First-principles data

compound	space group	case	theory	remark	defect formation energy [eV]
hexagonal lithium barium antimonide (LiBaSb)	P63/mmc	neutral Sb vacancy, 24-atom supercell, referenced to the pure elements	DFT (LDA)	doubtful: it includes the strain energy of another functional's geometry	3.73
trigonal Pd7Au2 intermetallic	P-31m	neutral Au-on-Pd antisite defect (next to 2 Au and 10 Pd), 27-site supercell, μ_Au at the Au-rich limit	DFT-r2SCAN	-	-0.25
trigonal Ti3Ta3C4Si2	P-3m1	neutral Si vacancy, 48-atom supercell, referenced to the pure elements	r2SCAN+SOC	doubtful: it includes the strain energy of another functional's geometry	1.75
monoclinic Cd7HgS7Se	Cm	neutral Cd self-interstitial, 32-atom supercell, referenced to the pure elements	WC	doubtful: it includes the strain energy of another functional's geometry	0.83
rhombohedral Ru2CoNi2Al3 intermetallic	R3m	neutral Ru-on-Al antisite defect (site 2 of 3), 32-atom supercell, referenced to the pure elements	DFT-HSE06	doubtful: it includes the strain energy of another functional's geometry	2.63
hexagonal Pt3In intermetallic	P63/mmc	neutral Pt-on-In antisite defect, 24-site supercell, μ_In at the In-rich limit	r2SCAN+SOC	doubtful: it includes the strain energy of another functional's geometry	2.37
cubic ZrCu2Zn intermetallic	Fm-3m	neutral Zr-on-Zn antisite defect, 32-atom supercell, referenced to the pure elements	DFT-r2SCAN	-	1.83
orthorhombic WMo3S2Te6	Imm2	neutral Te vacancy (next to 3 Mo), 24-atom supercell, referenced to the pure elements	MACE-MPA-0 (machine-learned potential)	doubtful: it includes the strain energy of another functional's geometry	1.89
tetragonal strontium gold gallium germanide (Sr2AuGa4Ge3)	P-4m2	neutral interstitial Xe atom, 40-atom supercell, referenced to the pure elements	DFT-PBEsol	doubtful	5.38
orthorhombic Rb2PdCl3I	Amm2	neutral Cl vacancy (site 1 of 2), 28-atom supercell, referenced to the pure elements	DFT-PBEsol	-	2.52
orthorhombic cadmium zinc telluride (Cd3Zn5Te8)	Pmm2	neutral Cd-on-Zn antisite defect (site 1 of 4), 32-atom supercell, referenced to the pure elements	PET-OMat-S (machine-learned potential)	-	0.06
hexagonal caesium auride oxide	P63/mmc	neutral Cs vacancy, 30-atom supercell, referenced to the pure elements	DFT-r2SCAN	-	2.37